orthorhombic dihafnium nitride (Hf$_{2}$N) in Pnnm, (0 1 0) surface, 5.4 Å thick layer by r2SCAN+D3(BJ)+SOC -> near-Fermi-level density of states (DOS, window half-width ≈ 0.2 eV) 1.006 states/eV per atom
Rh-Pt-Ni-Al compound RhPt$_{2}$Ni$_{2}$Al$_{5}$, (110) thin film, around 8 Å in thickness, indices relative to the ordered structure's axes by PBEsol -> near-Fermi-level density of states (DOS, window half-width ≈ 0.2 eV) 0.416 states/eV per atom
tetragonal LiPdH (lithium palladium hydride) in P4/mmm, (1 1 0) surface, 21.4 Å thick layer by r2SCAN -> near-Fermi-level density of states (DOS, window half-width ≈ 0.2 eV) 0.129 states/eV per atom
tetragonal Ta-Mo-Pt compound Ta$_{5}$Mo$_{4}$Pt in P4/mmm, (1 0 1) surface, 6.3 Å thick layer by PBEsol (remark: doubtful) -> near-Fermi-level density of states (DOS, window half-width ≈ 0.2 eV) 0.913 states/eV per atom
monoclinic Ti-Ir-Au compound TiIrAu in C2/m by r2SCAN+SOC -> near-Fermi-level density of states (DOS, window half-width ≈ 0.2 eV) 0.546 states/eV per atom
YScCu2Ga2 in P-3m1 by r2SCAN -> near-Fermi-level density of states (DOS, window half-width ≈ 0.2 eV) 0.384 states/eV per atom
monoclinic Au-Cu-Zn compound Au$_{4}$Cu$_{5}$Zn in C2/m by PBEsol -> near-Fermi-level density of states (DOS, window half-width ≈ 0.2 eV) 0.287 states/eV per atom
YPtAg in Cmcm, (010) surface, 4.8 Å film by PBEsol -> near-Fermi-level density of states (DOS, window half-width ≈ 0.2 eV) 0.479 states/eV per atom
orthorhombic Fe$_{5}$As (iron arsenide) in Cmmm, (0 1 0) surface, 17.8 Å thick layer by HSE12s -> near-Fermi-level density of states (DOS, window half-width ≈ 0.2 eV) 0.328 states/eV per atom, spin polarization near the Fermi level -37.56 %, largest single-site spin moment (m$_{max}$) 3.384 μB
Ti2RuB2 in P4/mbm, (100) surface, 8.7 Å film by HISS -> near-Fermi-level density of states (DOS, window half-width ≈ 0.2 eV) 0.419 states/eV per atom
HfPdIn in P-62m, (10-10) surface, 19.7 Å film by HISS -> near-Fermi-level density of states (DOS, window half-width ≈ 0.2 eV) 0.343 states/eV per atom
CaYS2 in P4/mmm, (110) surface, 8.3 Å film by LDA -> near-Fermi-level density of states (DOS, window half-width ≈ 0.2 eV) 0.276 states/eV per atom
monoclinic V-Fe-Pt compound VFe$_{2}$Pt$_{2}$ in C2/m, (1 0 0) surface, 8.9 Å thick layer by PBEsol (remark: doubtful) -> near-Fermi-level density of states (DOS, window half-width ≈ 0.2 eV) 0.981 states/eV per atom, spin polarization near the Fermi level -39.21 %, largest single-site spin moment (m$_{max}$) 3.020 μB
tetragonal W-Cr compound W$_{2}$Cr in I4/mmm, (0 0 1) surface, 13.7 Å thick layer by PBEsol -> near-Fermi-level density of states (DOS, window half-width ≈ 0.2 eV) 0.893 states/eV per atom
orthorhombic Cu-In compound Cu$_{4}$In in Imma by HISS -> near-Fermi-level density of states (DOS, window half-width ≈ 0.2 eV) 0.227 states/eV per atom
orthorhombic Ag-Cu-Au-Sn compound AgCu$_{2}$AuSn$_{2}$ in Cmcm, (0 1 0) surface, 6.3 Å thick layer by HSE06 -> near-Fermi-level density of states (DOS, window half-width ≈ 0.2 eV) 0.243 states/eV per atom
monoclinic Ni-Cu compound Ni$_{3}$Cu$_{7}$ in C2/m, (0 1 0) surface, 7.1 Å thick layer by r2SCAN -> near-Fermi-level density of states (DOS, window half-width ≈ 0.2 eV) 0.714 states/eV per atom
trigonal barium cuprate (BaCuO$_{2}$) in P3$_{1}$21, (10$\bar{1}$0) surface, 11.4 Å thick layer by r2SCAN+rVV10 -> near-Fermi-level density of states (DOS, window half-width ≈ 0.2 eV) 0.445 states/eV per atom
cubic Sr-Ca-Au-Ag compound SrCaAuAg in F$\bar{4}$3m by MS0 -> near-Fermi-level density of states (DOS, window half-width ≈ 0.2 eV) 0.648 states/eV per atom, mean Fermi velocity ⟨v$_{F}$⟩ 6.683 10⁵ m/s
Sr-Au-Ag-Al compound SrAu$_{2}$AgAl$_{2}$, (11$\bar{2}$0) thin film, approximately 9 Å thick, with Mg on the outermost Ag sites by mBEEF (remark: doubtful) -> near-Fermi-level density of states (DOS, window half-width ≈ 0.2 eV) 0.396 states/eV per atom
tetragonal BaPdZnSb$_{2}$ (barium palladium zinc antimonide) in P4/nmm, (1 1 0) surface, 7.1 Å thick layer by PBEsol -> near-Fermi-level density of states (DOS, window half-width ≈ 0.2 eV) 0.496 states/eV per atom
Ti7Nb3, (100) film, about 13 Å thick (on the ordered crystal's own axes) by HISS -> near-Fermi-level density of states (DOS, window half-width ≈ 0.2 eV) 0.910 states/eV per atom
ScNb2B4 in Immm, (010) surface, 5.0 Å film by r2SCAN+rVV10 -> near-Fermi-level density of states (DOS, window half-width ≈ 0.2 eV) 0.735 states/eV per atom
rhombohedral AgSb$_{3}$ (silver antimonide) in R$\bar{3}$m, (11$\bar{2}$0) surface, 12.6 Å thick layer by HSE06 (remark: doubtful: the cell's symmetry or starting geometry may have kept it from a lower structure) -> near-Fermi-level density of states (DOS, window half-width ≈ 0.2 eV) 0.509 states/eV per atom
monoclinic Co-Ni-Al compound CoNi$_{4}$Al$_{5}$ in C2/m by PBEsol -> near-Fermi-level density of states (DOS, window half-width ≈ 0.2 eV) 0.486 states/eV per atom, G$_{H}$ 84.50 GPa, Young's modulus (Voigt–Reuss–Hill average) 218.7 GPa, polycrystalline Poisson's ratio ν (Hill average) 0.294, longitudinal sound velocity v$_{l}$ (polycrystalline) 6.880 km/s, transverse elastic wave velocity in the polycrystal 3.718 km/s
Y5ScAl4 in P4/mmm, (110) surface, 10.1 Å film by HSE06 -> near-Fermi-level density of states (DOS, window half-width ≈ 0.2 eV) 0.553 states/eV per atom
orthorhombic TaMoSe$_{4}$ (tantalum molybdenum selenide) in Pmma, two-dimensional crystal, 1 monolayer by r2SCAN+D3(BJ) -> near-Fermi-level density of states (DOS, window half-width ≈ 0.2 eV) 0.524 states/eV per atom
Ni5AsTe2 in I4/mmm, sheet, 2 layers by rev-vdW-DF2 -> near-Fermi-level density of states (DOS, window half-width ≈ 0.2 eV) 0.753 states/eV per atom
tetragonal V-Mo-Au compound V$_{2}$MoAu in P4/mmm, (1 1 0) surface, 4.4 Å thick layer by vdW-DF3-opt1 -> near-Fermi-level density of states (DOS, window half-width ≈ 0.2 eV) 1.288 states/eV per atom
trigonal Ti$_{6}$Sn$_{2}$O (titanium tin oxide) in P$\bar{3}$m1, (0001) surface, 14.2 Å thick layer by SOGGA -> near-Fermi-level density of states (DOS, window half-width ≈ 0.2 eV) 1.214 states/eV per atom
tetragonal Ti-Ta-Mo compound TiTa$_{2}$Mo$_{3}$ in P4/mmm by r2SCAN -> near-Fermi-level density of states (DOS, window half-width ≈ 0.2 eV) 1.108 states/eV per atom
tetragonal LaNi$_{4}$Ge$_{2}$ (lanthanum nickel germanide) in I4/mcm, (1 0 1) surface, 7.8 Å thick layer by HSE06 -> near-Fermi-level density of states (DOS, window half-width ≈ 0.2 eV) 0.470 states/eV per atom